| Crystal | Space group | System | Method | Remark | Result |
|---|---|---|---|---|---|
| FePdMn2N | P4/mmm | - | r²SCAN | - | net magnetic moment 2.11 μB per atom |
| MnCo3Ga4 | P4/mmm | - | GGA-PBEsol | - | bulk modulus 178 GPa |
| HfSnS2Se2 | P-3m1 | - | r2SCAN+rVV10 | - | volume 24.0 Å³ per atom |
| Sr2ZrPt3Sb4 | P-4m2 | - | LDA | - | formation energy -0.78 eV per atom |
| Ga3BAs4 | P3m1 | - | LDA | - | formation energy -0.09 eV per atom |
| Au8Ag3 | C2/m | - | r²SCAN | - | lattice constant a 9.240 Å; lattice constant b 4.099 Å; lattice constant c 10.50 Å; density 16.42 g/cm³; mean distance to the nearest neighbour 2.903 Å; β of the conventional cell 104.9 ° |
| monoclinic BaBiO3 | C2/m | under uniaxial strain of -3% in the [001] direction | HSE06 | - | computed band gap 0.82 eV |
| Y3LuS4Te2 | P1 | C2 order | r²SCAN | - | lattice constant a 6.767 Å; lattice constant b 6.767 Å; lattice constant c 7.503 Å; density 4.603 g/cm³; mean distance to the nearest neighbour 2.762 Å |
| Ni2CuSn | Pmmn | - | revTPSS | - | density of states within about 0.2 eV of the Fermi level 0.516 states/eV per atom |
| NaLiZnS2 | P3m1 | (0001) plane strained biaxially by +1.5% | HSE12 | - | mean electron effective mass 0.23 electron masses |
| CB4Cl6O | R3m | shear strain of +1.5% between the [11-20] and [0001] directions | rVV10 | doubtful: two programs disagree under rVV10 | mean electron effective mass 2.14 electron masses |
| WRh3 | I4/mmm | - | HSEsol | - | bulk modulus 346 GPa |
| Ni2Au3CuSn6 | P-31m | +1% biaxial strain in (0001), no Poisson relaxation | r²SCAN | - | energy relative to the unstrained cell 2.536 meV/atom; mean in-plane stress, positive in tension 2.124 GPa |
| Zr2Sn2S5Se3 | P3m1 | at 4 GPa | HSE06+D3 | - | lattice constant a 3.644 Å; lattice constant c 22.67 Å; density 5.205 g/cm³; mean distance to the nearest neighbour 2.567 Å; shortest distance from Se to its first shell of neighbours 2.639 Å; longest distance from Se to its first shell of neighbours 2.658 Å |
| Ru5Co2Ni | R-3m | - | MACE-MPA-0 (machine-learned potential) | - | lowest optical phonon at the zone centre (negative if imaginary) 87.34 cm⁻¹ |
| CsScZnF6 | P312 | - | SevenNet-0 (machine-learned potential) | - | volume 19.5 Å³ per atom |
| Mn2AlB2 MAB phase | Cmmm | under uniaxial strain of +2% in the [001] direction | PBEsol+DMFT | - | largest lasting moment of a d shell in the paramagnet 0.537 μB; largest instantaneous moment of a d shell 1.895 μB; mass enhancement of the quasiparticles 1.680 |
| Sc4GeSe3 | Cmmm | - | GGA-PBEsol | - | density of states within about 0.4 eV of the Fermi level 0.413 states/eV per atom; energy relative to the I4/mmm order 6.455 meV/atom |
| Y3MnO | P4/mbm | - | GGA-PBEsol | - | density of states within about 0.2 eV of the Fermi level 0.941 states/eV per atom; spin polarisation near the Fermi level -23.45 %; shear modulus (Hill average) 45.41 GPa; Young's modulus (Hill average) 113.9 GPa; elastic constant C11 144.6 GPa; elastic constant C12 42.16 GPa |
| FeCu3 | I4/mmm | - | LDA+SOC | - | net magnetic moment 0.68 μB per atom |
| AgCu | P4/mmm | under uniaxial strain of -1.5% in the [110] direction | PET-OMat-S (machine-learned potential) | - | volume 14.8 Å³ per atom |
| Ba3SnS4 | P4/mmm | - | PET-OMat-S (machine-learned potential) | - | volume 31.8 Å³ per atom |
| Hg2Sn2P3Sb | C2 | - | MACE-MPA-0 (machine-learned potential) | - | volume 27.8 Å³ per atom |
| NbS2 | R3m | - | rev-vdW-DF2 | - | density of states within about 0.2 eV of the Fermi level 0.681 states/eV per atom |